With OFR2, we obtain for a (110) slab of orthorhombic MoV3 (space group Cmcm) (d_slab = 14.6 Å) (remark: doubtful: it includes the strain energy of another functional's geometry) a surface energy of 2.95 J/m2. With DFT-PBEsol, we obtain for a (110) slab of monoclinic AuFeSb4 (space group P2/m) (d_slab = 12.5 Å) a surface energy of 0.61 J/m2. Calculations on a (100) slab of tetragonal Pd8Cr (space group I4/mmm) (d_slab = 12.3 Å) with DFT-PBEsol (remark: not the ground state) yield a surface energy of 2.06 J/m2. Calculations on tetragonal ordered ScHf2.5Zr0.5N4 (space group I4/mmm) with DFT (r2SCAN) yield a formation enthalpy of -2.09 eV atom⁻¹. With PBEsol+DMFT, we obtain for H substituting for O (2-fold site) in monoclinic Ti2In2O7 (space group C2/m) (1 in every 21 substituted) a long-time d-shell moment in the paramagnet (maximum over sites) of 0.040 Bohr magnetons and a maximum instantaneous local moment of a d shell of 1.141 Bohr magnetons. With optB88-vdW, we obtain for Sb substituting for S (site 2 of 7) in monoclinic W3TaS7Se (space group Cm) (1 in every 14 substituted) a density of states within about 0.4 eV of the Fermi energy of 0.414 states/eV per atom. Calculations on a (001) slab of monoclinic GaNi8Pt2 (space group C2/m) (d_slab = 10.9 Å) with hybrid DFT (HSE06) (remark: doubtful: it includes the strain energy of another functional's geometry) yield a surface energy of 1.72 J/m2. Calculations on a (100) slab of tetragonal TaSr2O4 (space group I4/mmm) (d_slab = 8.0 Å) with r2SCAN+D3(BJ)-ATM yield a surface energy of 1.14 J/m2. As measured, Si3N4 (Fd-3m) has a = 7.734 Å (γ (cubic spinel), synchrotron radiation). With DFT (r2SCAN), we obtain for cubic trisilicon tetranitride a lattice parameter a of 7.731 Å. Calculations on monoclinic cesium tetrafluoroantimonate (space group C2) with hybrid DFT (HSE06) yield a lattice parameter a of 8.208 Å, a unit cell dimension b of 5.112 Å, a lattice constant c of 6.989 Å, a crystal density of 3.938 g/cc, an average nearest-neighbor distance ⟨dNN⟩ of 2.164 Å and a lattice angle β of the conventional cell of 108.0 °. Calculations on a (11-20) slab of trigonal HgSbAs (space group P3m1) (d_slab = 4.0 Å) with hybrid DFT (HSE06) yield an electron affinity of 4.29 eV. Calculations on tetragonal Sc5Se4 (space group I4/m) with TM yield a density of states within about 0.4 eV of the Fermi energy of 0.822 states/eV per atom. With hybrid DFT (HSE06), we obtain for Sb substituting for Pd (site 2 of 2) in TiAl3-type Pd3In (space group I4/mmm) (16.7% Sb) a density of states within about 0.4 eV of the Fermi energy of 0.299 states/eV per atom. With HSE06+D3(BJ), we obtain for neutral antisite Ta on the Mo sublattice (site 2 of 2) in orthorhombic ordered Ta0.5Nb0.5MoS4 (space group Pmm2) (calculated in a cell of 24 atoms) a density of states within about 0.4 eV of the Fermi energy of 0.384 states/eV per atom. With PBEsol+DMFT, we obtain for a (10-10) slab of hexagonal Co5Ir (space group P-62m) (d_slab = 3.8 Å) a calculated Eg of 0.00 eV. With DFT-PBEsol, we obtain for Zr substituting for Ti (site 4 of 4) in tetragonal NbTi4Hf2N7 (space group I4mm) (with 25% zirconium) a density of states within about 0.4 eV of the Fermi energy of 0.402 states/eV per atom. With SevenNet-0 (machine-learned potential), we obtain for cubic CoFeVTi (space group F-43m) a V/N of 12.7 Å³/atom. With hybrid DFT (HSE06), we obtain for monoclinic Sc4Y3GdO12 (space group Pm) a calculated Eg of 6.30 eV. Calculations on CaFe3O4 (space group Pm-3m) with HSEsol yield a maximum site-projected spin moment of 3.695 Bohr magnetons. Calculations on a (010) slab of orthorhombic Ir2CaB2 (space group Fddd) (d_slab = 6.9 Å) with hybrid DFT (HSE06) yield a calculated Eg of 0.00 eV. Calculations on a (010) slab of orthorhombic SnAg2Pd3 (space group Cmmm) (d_slab = 6.1 Å) with vdW-DF (remark: doubtful: it includes the strain energy of another functional's geometry) yield a surface energy of 1.02 J/m2. With DFT-PBEsol, we obtain for a (010) slab of monoclinic Zn2Ca3Sr4 (space group C2/m) (d_slab = 8.5 Å) a surface energy of 0.50 J/m2. Calculations on a (11-20) slab of trigonal ScYRb2S4 (space group P-3m1) (d_slab = 3.9 Å) with HISS yield an electron affinity of 1.83 eV. Calculations on a sheet of monoclinic Hf3S2SeTe3 (space group Cm) (1 monolayer) with rVV10 yield an electron work function of 4.89 eV.